| Compound | Symmetry | System | Method | Remark | Ionization potential [eV] | experiment |
|---|---|---|---|---|---|---|
| Ba8Al10O41B12 | P-1 | (001) face, terminated by 2 Ba over O6B, from the bulk band edges | hybrid DFT (HSE06) | - | 5.55 | - |
| Al4BaO7 | Pmn21 | (100) face, terminated by BaO over Al, from the bulk band edges | DFT (r2SCAN) | - | 5.86 | - |
| wurtz-kesterite SnZnLi2Se4 | - | (010) face, terminated by LiZnSe2 over LiSnSe2, from the bulk band edges | DFT (r2SCAN) | - | 6.20 | - |
| WCaO4 | P2/c | (010) face, terminated by 2 O over Ca, from the bulk band edges | hybrid DFT (HSE06) | - | 8.30 | - |
| MoF3 | R-3c | (0001) face, terminated by half a layer of Mo over 3 F, from the bulk band edges | r2SCAN+U | - | 7.30 | - |
| ZnBe2Se3 | Cc | (010) surface, ending in ZnBeSe over Se, from the bulk band edges | DFT (r2SCAN) | - | 6.02 | - |
| Pr2O2Te | I4/mmm | (101) face, terminated by Pr over O, from the bulk band edges | hybrid DFT (HSE06) | 4f levels left out | 3.11 | - |
| pekovite (SrSi2B2O8) | - | (001) face, terminated by 2 Si over 3 O, from the bulk band edges | hybrid DFT (HSE06) | - | 8.74 | - |
| Sr2SnO8H8 | P21/c | (001) face, terminated by half a layer of O4H2 over 2 H, from the bulk band edges | DFT (r2SCAN) | - | 6.48 | - |
| K2Cu3Se4O12 | P-1 | (001) face, terminated by Se over 2 O, from the bulk band edges | hybrid DFT (HSE06) | - | 7.52 | - |
| WRb2S4 | Pnma | (100) face, terminated by S over Rb, from the bulk band edges | r2SCAN+rVV10 | - | 5.30 | - |
| ZnN6 | P21/c | (010) face, terminated by N over N, from the bulk band edges | hybrid DFT (HSE06) | - | 7.84 | - |
| C10H18N2O7 | Pc | (010) face, terminated by H (out of CHO) over O (out of CO), HO (out of H2O), H (out of H2O), CH, C (out of CO), CO (out of CHO) and C, from the bulk band edges | r2SCAN+rVV10 | - | 6.91 | - |
| GeNTe | C2/m | (023) surface, ending in N over N, N, half a plane of Te and N, from the bulk band edges | hybrid DFT (HSE06) | - | 4.35 | - |
| Y2As4O9 | P-1 | (010) face, terminated by YO over AsO, from the bulk band edges | DFT (r2SCAN) | - | 5.93 | - |
| SrMnO3 | Pm-3m | (110) surface, ending in half a plane of O over SrMnO, from the bulk band edges | hybrid DFT (HSE06) | - | 7.28 | - |
| CdCu2SiTe2S2 | C2 | (110) face, terminated by half a layer of Cd over S, from the bulk band edges | DFT (r2SCAN) | - | 5.10 | - |
| alpha-MoTe2 | - | (0001) face, terminated by Te over Mo, from the bulk band edges | r2SCAN+rVV10 | - | 4.94 | ionisation energy 4.9 eV ((0001) face, photoemission) |
| IrMgF6 | R-3 | (10-11) face, terminated by half a layer of Mg over F, from the bulk band edges | DFT (r2SCAN) | - | 7.45 | - |
| aeschynite-type WCrYO6 | - | (001) face, terminated by half a layer of YO2 over O, from the bulk band edges | r2SCAN+U | - | 5.71 | - |
| Sr6BiFeB6O18 | R-3 | (31-42) face, terminated by 2 O over O, from the bulk band edges | hybrid DFT (HSE06) | - | 5.99 | - |
| Zr6Rb4CCl18 | C2/m | (110) face, terminated by Rb over Cl and Cl, from the bulk band edges | r2SCAN+rVV10 | - | 4.59 | - |
| Nb2Bi2SrO9 | Cmc21 | (110) face, terminated by O over Bi, O and NbO, from the bulk band edges | hybrid DFT (HSE06) | - | 7.36 | - |
| Ta3GdO9 | C2/m | (100) face, terminated by 2 Ta over O, from the bulk band edges | DFT (r2SCAN) | - | 6.54 | - |
| Ti3Zn2O8 | C2/m | (110) face, terminated by O over O and Zn, from the bulk band edges | hybrid DFT (HSE06) | - | 7.66 | - |
| MgAs2 | I4122 | (110) face, terminated by half a layer of Mg over 2 As, from the bulk band edges | DFT (r2SCAN) | - | 4.62 | - |
| Bi2Pd4Zr3Sb2 | I-42m | (101) face, terminated by half a layer of Bi over Pd, from the bulk band edges | hybrid DFT (HSE06) | - | 4.39 | - |
| Ta2ZnN4 | Fd-3m | (110) face, terminated by half a layer of N over half a layer of Ta, half a layer of N and ZnTaN2, from the bulk band edges | DFT (r2SCAN) | - | 5.47 | - |
| HgCdTe2 | P3m1 | (10-10) surface, ending in CdTe over HgTe, from the bulk band edges | r2SCAN+rVV10 | - | 5.17 | - |
| Sc2GeS4 | Pnma | (100) face, terminated by S over Ge, from the bulk band edges | hybrid DFT (HSE06) | - | 5.61 | - |
| CuEuTeF | P4/nmm | (101) face, terminated by Te over CuF, from the bulk band edges | DFT (r2SCAN) | - | 3.64 | - |
| AgCd2AlSe4 | I-42m | (110) surface, ending in Se over 2 Cd, from the bulk band edges | r2SCAN+rVV10 | - | 6.00 | - |